Simulation summary

Compound & Symmetry & System & Method & Electron affinity [eV] \\
\hline
CuTaS3 & Pnma & (001) surface, 11.7 Å film & AM05 & 5.09 \\